Computed values

Crystal	System	Theory	Ionisation energy [eV]
LiNbO3-type lithium tantalate	(11-20) facet, 10.4 Å thick layer	revPBE	6.4